Calculated properties

* VPt$_{14}$Zn [P4/mmm, #123]: DFT-r2SCAN lattice constant a 5.522 Å, lattice constant c 7.860 Å